DFT results

r2SCAN meta-GGA gives an O atom (bonded to 2 In, 1 Ga and 1 Zn; 3.64 Å from the defect) (the higher in shift of 2 such) at interstitial H (charge -1; as a hydroxyl; nearest metals Zn at 2.5 Å, Ga at 2.8 Å, In at 2.9 Å, Zn at 3.0 Å and Ga at 3.1 Å) in a-InGaZnO4 obtained at a quenching rate of 270 K ps⁻¹ (remark: not checked against measurements; a learned potential made the glass; metals trap two of the electrons, and in HSE06 such forms are almost never as stable as charge +1; includes a lasting rearrangement of the glass; without the cell's charged background, about 0.2 eV higher per unit of positive charge; with the core hole its sign may differ) an initial-state contribution to the O 1s binding energy shift from the average over O atoms in the defect-free film of 0.04 eV and a defect-induced initial-state shift in the O 1s binding energy of the same atom of 0.07 eV.